Calculated properties

Q: What does GFN1-xTB (tight binding) give for orthorhombic Sn2GeSi in Pmm2 (+2% (001) biaxial strain, out-of-plane dimension fixed)?
A: The strain-induced change in total energy is 10.02 meV/atom and the average in-plane stress (tensile positive) is 2.776 GPa.

Task: estimate the PET-OMAD-S (machine-learned potential) result for trigonal Cd2BeS2Se in P3m1.
Answer: formation energy per atom -0.62 eV atom⁻¹

Q: What does PET-OMAD-S (machine-learned potential) give for orthorhombic WMo3Ir2Pt2 intermetallic in Pmm2?
A: The bulk modulus is 307 GPa.

Task: estimate the PET-MAD-S 1.6 (machine-learned potential) result for γ-Ag3SI.
Answer: lowest zone-center optical phonon frequency (negative if imaginary) 30.22 cm-1

Q: What does DFT (PBE) give for cubic iridium silicide (Ir3Si) in Pm-3m (fixed Ni3Si cell)?
A: The electronic density of states near the Fermi level (within about 0.2 eV) is 0.693 states/eV per atom.

Q: What does PBE+D3(BJ) give for trigonal GeSSe in P3m1?
A: The formation energy per atom is -0.24 eV atom⁻¹.

Task: estimate the DFT-LDA result for tetragonal Ag2Au2PF in P4mm (at p = 10 GPa).
Answer: electronic density of states near the Fermi level (within about 0.2 eV) 0.394 states/eV per atom

Task: estimate the DFT-LDA result for rhombohedral strontium calcium sulfide (SrCaS2) in R-3m.
Answer: hole effective mass (harmonic mean over directions) 0.460 m_0, G_VRH 40.21 GPa, E_Hill 99.35 GPa, second-order elastic constant C11 112.3 GPa and second-order elastic constant C12 32.34 GPa